DFT results

[PBEsol] (100) Ag5F3Br2 surface in C2/m, No. 12, 10.3 Å film: mean distance to the nearest neighbour = 2.407 Å, distance between the film's outermost nuclei = 8.616 Å, shortest distance between two atoms = 2.266 Å
[HSE06] (11-20) ZnAlAsS surface in R3m, No. 160, 3.9 Å film: mean distance to the nearest neighbour = 2.289 Å, distance between the film's outermost nuclei = 2.624 Å, shortest distance between two atoms = 2.247 Å
[r2SCAN] Y2Pt2Sn in P4/mbm, (100) surface, 11.4 Å film: mean distance to the nearest neighbour = 2.863 Å, distance between the film's outermost nuclei = 9.866 Å, shortest distance between two atoms = 2.811 Å
[r2SCAN] Sn3Te in P4/mmm, (110) surface, 9.2 Å film: mean distance to the nearest neighbour = 3.007 Å, distance between the film's outermost nuclei = 6.192 Å, shortest distance between two atoms = 2.933 Å
[r2SCAN] (110) Zr2PdGa surface in P4/mmm, No. 123, 6.4 Å film: mean distance to the nearest neighbour = 2.847 Å, distance between the film's outermost nuclei = 4.395 Å, shortest distance between two atoms = 2.816 Å
[r2SCAN] (101) ordered LaGa0.8Al0.2 surface in P4/mmm, No. 123, 7.3 Å film: mean distance to the nearest neighbour = 2.983 Å, distance between the film's outermost nuclei = 6.114 Å, shortest distance between two atoms = 2.679 Å
[r2SCAN] (110) Ir2Ni surface in Immm, No. 71, 13.0 Å film: mean distance to the nearest neighbour = 2.592 Å, distance between the film's outermost nuclei = 10.87 Å, shortest distance between two atoms = 2.568 Å
[HSE06] (11-20) BaPdO3 surface in P63mc, No. 186, 8.5 Å film: mean distance to the nearest neighbour = 2.114 Å, distance between the film's outermost nuclei = 8.104 Å, shortest distance between two atoms = 1.955 Å
[r2SCAN] (11-20) AuInSn2 surface in R3m, No. 160, 8.7 Å film: mean distance to the nearest neighbour = 2.833 Å, distance between the film's outermost nuclei = 6.834 Å, shortest distance between two atoms = 2.785 Å
[r2SCAN] (110) CdAs2 surface in Pna21, No. 33, 9.9 Å film: mean distance to the nearest neighbour = 2.482 Å, distance between the film's outermost nuclei = 7.820 Å, shortest distance between two atoms = 2.400 Å
[r2SCAN] (101) Pt5Zn surface in P4/mmm, No. 123, 10.7 Å film: mean distance to the nearest neighbour = 2.627 Å, distance between the film's outermost nuclei = 9.573 Å, shortest distance between two atoms = 2.556 Å
[r2SCAN] Ag3Zn3Al2 in C2/m, (010) surface, 4.6 Å film: mean distance to the nearest neighbour = 2.702 Å, distance between the film's outermost nuclei = 2.652 Å, shortest distance between two atoms = 2.631 Å
[r2SCAN] (10-10) Hf2ZnC surface in P63/mmc, No. 194, 8.4 Å film: mean distance to the nearest neighbour = 2.309 Å, distance between the film's outermost nuclei = 6.756 Å, shortest distance between two atoms = 2.176 Å
[r2SCAN] (110) Ba4GaO surface in Pmn21, No. 31, 12.4 Å film: mean distance to the nearest neighbour = 2.686 Å, distance between the film's outermost nuclei = 11.49 Å, shortest distance between two atoms = 2.393 Å
[PBEsol] (11-20) Nb3CrAl2C2 surface in P3m1, No. 156, 6.1 Å film: mean distance to the nearest neighbour = 2.188 Å, distance between the film's outermost nuclei = 4.593 Å, shortest distance between two atoms = 1.888 Å
[PBEsol] BaPtZn3 in I4mm, (100) surface, 4.4 Å film: mean distance to the nearest neighbour = 2.619 Å, distance between the film's outermost nuclei = 3.532 Å, shortest distance between two atoms = 2.457 Å
[HSE06] AuAsO4 in I-4, (100) surface, 9.0 Å film: mean distance to the nearest neighbour = 1.745 Å, distance between the film's outermost nuclei = 7.916 Å, shortest distance between two atoms = 1.687 Å
[PBEsol] TiCo3Al2 in P4/mmm, (110) surface, 8.2 Å film: mean distance to the nearest neighbour = 2.421 Å, distance between the film's outermost nuclei = 6.393 Å, shortest distance between two atoms = 2.354 Å
[r2SCAN] (101) NiAuIn4 surface in P4/mmm, No. 123, 3.7 Å film: mean distance to the nearest neighbour = 2.619 Å, distance between the film's outermost nuclei = 1.667 Å, shortest distance between two atoms = 2.556 Å
[HSE06] HfGeSi2O8 in Cmm2, (010) surface, 9.5 Å film: mean distance to the nearest neighbour = 1.770 Å, distance between the film's outermost nuclei = 8.685 Å, shortest distance between two atoms = 1.677 Å
[r2SCAN] (11-20) BaPdAgZn surface in R3m, No. 160, 11.2 Å film: mean distance to the nearest neighbour = 2.763 Å, distance between the film's outermost nuclei = 9.501 Å, shortest distance between two atoms = 2.517 Å
[r2SCAN] (11-20) AuPd2InSn2 surface in P-3m1, No. 164, 9.1 Å film: mean distance to the nearest neighbour = 2.751 Å, distance between the film's outermost nuclei = 7.418 Å, shortest distance between two atoms = 2.652 Å
[r2SCAN+D3(BJ)] ordered W0.5Mo0.5S0.5Se1.5 in Pm, No. 6, two-dimensional crystal, 1 layer: mean distance to the nearest neighbour = 2.468 Å, height between the outermost atoms = 3.375 Å, lattice constant a = 3.269 Å, lattice constant b = 5.662 Å
[PBEsol] (100) FePt2Ga surface in I4/mmm, No. 139, 5.8 Å film: mean distance to the nearest neighbour = 2.642 Å, distance between the film's outermost nuclei = 4.168 Å, shortest distance between two atoms = 2.614 Å
[HSE06] (100) ordered Mg0.5Hg0.5Te surface in Pmn21, No. 31, 9.2 Å film: mean distance to the nearest neighbour = 2.758 Å, distance between the film's outermost nuclei = 7.460 Å, shortest distance between two atoms = 2.741 Å
[r2SCAN] HfAg3 in P4/nmm, (100) surface, 9.6 Å film: mean distance to the nearest neighbour = 2.849 Å, distance between the film's outermost nuclei = 8.124 Å, shortest distance between two atoms = 2.764 Å
[r2SCAN] ordered Ti2TaMo0.5W0.5Al8 in Pm, No. 6 (remark: doubtful: the cells may differ in a second way, such as a distortion that only some of them made, so their differences needn't come from the stated change): mean distance to the nearest neighbour = 2.678 Å
[r2SCAN] Zr3GeO in Cmcm, (110) surface, 13.4 Å film: mean distance to the nearest neighbour = 2.352 Å, distance between the film's outermost nuclei = 12.29 Å, shortest distance between two atoms = 2.199 Å
[r2SCAN] Ti4C2AsP in P-6m2, (11-20) surface, 7.8 Å film: mean distance to the nearest neighbour = 2.179 Å, distance between the film's outermost nuclei = 7.116 Å, shortest distance between two atoms = 2.041 Å
[r2SCAN] (101) Cu2O surface in P43212, No. 96, 10.5 Å film: mean distance to the nearest neighbour = 1.862 Å, distance between the film's outermost nuclei = 10.11 Å, shortest distance between two atoms = 1.815 Å
[PBEsol] inverse Heusler Mn2CoGa in F-43m, (110) surface, 6.0 Å film (remark: doubtful): mean distance to the nearest neighbour = 2.384 Å, distance between the film's outermost nuclei = 4.524 Å, shortest distance between two atoms = 2.320 Å
[r2SCAN] (110) Nb2MoNi surface in P4/mmm, No. 123, 9.1 Å film: mean distance to the nearest neighbour = 2.592 Å, distance between the film's outermost nuclei = 6.720 Å, shortest distance between two atoms = 2.516 Å